HoLuS3 (space group R32); r2SCAN+rVV10; mass density: 6.01 g/cm^3
tetragonal CuAu2O4 (space group P4/m); r2SCAN; average volume per atom: 14.9 Å³ per atom
tetragonal KFeCl4 (space group I-4); r2SCAN+U (remark: the magnetic order is undecided); max. atomic moment: 3.90 Bohr magnetons; net magnetization: 0.33 T; energy advantage of parallel spin alignment over the best alternative arrangement: 0.0 meV per magnetic atom
orthorhombic TmTi3Bi4 (space group Fmmm); r2SCAN; formation energy from the elements: -0.44 eV atom⁻¹
triclinic CrVO2(CO3) (space group P-1); r2SCAN; magnetic moment: 0.62 μB/atom
cubic Ba2CoNbO6 (space group Fm-3m); PBEsol; average volume per atom: 12.3 Å³ per atom
monoclinic VMoO5F (space group Pm); r2SCAN+rVV10; bulk modulus K: 49 GPa
rhombohedral LiCuO2 (space group R-3m); r2SCAN; max. atomic moment: 1.01 Bohr magnetons; net magnetization: 0.00 T; energy advantage of parallel spin alignment over the best alternative arrangement: -12 meV per magnetic atom